Computed values

Formula  Space group  System  Method  Result
Cr2O5  C2/c  element: Li  r²SCAN+U  mean binding energy of Li in the voids 3.91 eV per atom; mean voltage on filling with Li 3.91 V; swelling on filling with Li 1.5 %; Li atoms taken up per formula unit 0.5; energy above rivals once filled with Li 81 meV per atom
Li$_{3}$Co$_{2}$(PO$_{4}$)(P$_{2}$O$_{7}$)  P1, no. 1  element: Li  r²SCAN+U  mean binding energy of Li in the voids 1.21 eV per atom; mean voltage on filling with Li 1.21 V; swelling on filling with Li -3.7 %; Li atoms taken up per formula unit 1
Cr$_{3}$O$_{8}$  P$\bar{1}$, no. 2  element: Li  r²SCAN+U  mean binding energy of Li in the voids 4.99 eV per atom; mean voltage on filling with Li 4.99 V; swelling on filling with Li -6.9 %; energy above rivals once filled with Li -14 meV per atom; mean voltage of filling it with Li 4.99 V
MgCrVO$_{4}$  P4$_{1}$22, no. 91  element: Li  r²SCAN+U  mean binding energy of Li in the voids 1.33 eV per atom; mean voltage on filling with Li 1.33 V; swelling on filling with Li -0.4 %; Li atoms taken up per formula unit 1; energy above rivals once filled with Li 20 meV per atom
PbMoF$_{6}$  R$\bar{3}$, no. 148  element: Li  r²SCAN+U  mean binding energy of Li in the voids 3.58 eV per atom; mean voltage on filling with Li 3.58 V; swelling on filling with Li 3.5 %; energy above rivals once filled with Li 33 meV per atom; mean voltage of filling it with Li 3.58 V
ZnNiF$_{6}$  R$\bar{3}$, no. 148  element: Li  r²SCAN+U  mean binding energy of Li in the voids 5.78 eV per atom; mean voltage on filling with Li 5.78 V; swelling on filling with Li 18.1 %; Li atoms taken up per formula unit 2; energy above rivals once filled with Li 21 meV per atom
NiCr$_{2}$O$_{7}$  P2$_{1}$, no. 4  element: Li  r²SCAN+U  mean binding energy of Li in the voids 3.44 eV per atom; mean voltage on filling with Li 3.44 V; swelling on filling with Li -2.0 %; energy above rivals once filled with Li 93 meV per atom; mean voltage of filling it with Li 3.44 V
Mg$_{2}$VO$_{4}$  P4$_{1}$22, no. 91  element: Li  r²SCAN+U  mean binding energy of Li in the voids 2.31 eV per atom; mean voltage on filling with Li 2.31 V; swelling on filling with Li -0.8 %; Li atoms taken up per formula unit 1; energy above rivals once filled with Li 14 meV per atom
CuVF$_{8}$  P$\bar{1}$, no. 2  element: Li  r²SCAN+U  mean binding energy of Li in the voids 5.45 eV per atom; mean voltage on filling with Li 5.45 V; swelling on filling with Li 4.4 %; Li atoms taken up per formula unit 1; energy above rivals once filled with Li 30 meV per atom
RhVO$_{4}$  Cmcm, no. 63  element: Li  r²SCAN+U  mean binding energy of Li in the voids 2.34 eV per atom; mean voltage on filling with Li 2.34 V; swelling on filling with Li 1.8 %; Li atoms taken up per formula unit 1; energy above rivals once filled with Li 113 meV per atom
CrO2  Pbcn  element: Li  r²SCAN+U  mean binding energy of Li in the voids 3.11 eV per atom; mean voltage on filling with Li 3.11 V; swelling on filling with Li 17.4 %; energy above rivals once filled with Li 100 meV per atom; mean voltage of filling it with Li 3.11 V
FeScNbO$_{6}$  P1, no. 1  element: Li  r²SCAN+U  mean binding energy of Li in the voids 4.56 eV per atom; mean voltage on filling with Li 4.56 V; swelling on filling with Li -1.1 %; energy above rivals once filled with Li 38 meV per atom; mean voltage of filling it with Li 4.56 V
CoGeF8  Imm2  element: Li  r2SCAN  mean binding energy of Li in the voids 6.45 eV per atom; mean voltage on filling with Li 6.45 V; swelling on filling with Li 7.5 %; Li atoms taken up per formula unit 1; energy above rivals once filled with Li 52 meV per atom
Co$_{2}$AsO$_{6}$  C2/m, no. 12  element: Li  r²SCAN+U  mean binding energy of Li in the voids 4.76 eV per atom; mean voltage on filling with Li 4.76 V; swelling on filling with Li 4.6 %; Li atoms taken up per formula unit 1; energy above rivals once filled with Li 33 meV per atom
FeAsO$_{4}$  Cmcm, no. 63  element: Li  r²SCAN+U  mean binding energy of Li in the voids 3.25 eV per atom; mean voltage on filling with Li 3.25 V; swelling on filling with Li 9.3 %; Li atoms taken up per formula unit 1; energy above rivals once filled with Li 40 meV per atom
LiTi2O4  R-3m  element: Li  r²SCAN+U  mean binding energy of Li in the voids 1.24 eV per atom; mean voltage on filling with Li 1.24 V; swelling on filling with Li 1.4 %; energy above rivals once filled with Li 20 meV per atom; largest strain on filling it with Li 1.6 %
CaFeF$_{6}$  P$\bar{1}$, no. 2  element: Li  r²SCAN+U  mean binding energy of Li in the voids 6.31 eV per atom; mean voltage on filling with Li 6.31 V; swelling on filling with Li 6.8 %; Li atoms taken up per formula unit 1; energy above rivals once filled with Li 29 meV per atom
Mn$_{2}$FeNbO$_{6}$  R3, no. 146  element: Li  r²SCAN+U  mean binding energy of Li in the voids 1.74 eV per atom; mean voltage on filling with Li 1.74 V; swelling on filling with Li 6.4 %; Li atoms taken up per formula unit 1; energy above rivals once filled with Li 48 meV per atom
Mo$_{2}$O$_{3}$(PO$_{4}$)$_{2}$  P$\bar{1}$, no. 2  element: Li  r²SCAN+U  mean binding energy of Li in the voids 4.15 eV per atom; mean voltage on filling with Li 4.15 V; swelling on filling with Li 2.5 %; energy above rivals once filled with Li -4 meV per atom; mean voltage of filling it with Li 4.15 V
VO(AsO$_{4}$)  P4/n, no. 85  element: Li  r²SCAN+U+rVV10  mean binding energy of Li in the voids 3.56 eV per atom; mean voltage on filling with Li 3.56 V; swelling on filling with Li 13.2 %; Li atoms taken up per formula unit 1; energy above rivals once filled with Li 35 meV per atom
V$_{2}$F$_{9}$  P1, no. 1  element: Li  r²SCAN+U  mean binding energy of Li in the voids 5.27 eV per atom; mean voltage on filling with Li 5.27 V; swelling on filling with Li 2.1 %; Li atoms taken up per formula unit 1; energy above rivals once filled with Li -4 meV per atom
MgCoF6  R-3  element: Li  r²SCAN+U  mean binding energy of Li in the voids 6.07 eV per atom; mean voltage on filling with Li 6.07 V; swelling on filling with Li 11.2 %; Li atoms taken up per formula unit 1; energy above rivals once filled with Li 37 meV per atom
FeCr$_{2}$O$_{7}$  C2, no. 5  element: Li  r²SCAN+U  mean binding energy of Li in the voids 3.98 eV per atom; mean voltage on filling with Li 3.98 V; swelling on filling with Li -3.5 %; energy above rivals once filled with Li 69 meV per atom; mean voltage of filling it with Li 3.98 V
CaCrF$_{7}$  Imma, no. 74  element: Li  r²SCAN+U  mean binding energy of Li in the voids 6.08 eV per atom; mean voltage on filling with Li 6.08 V; swelling on filling with Li 0.8 %; Li atoms taken up per formula unit 1; energy above rivals once filled with Li 45 meV per atom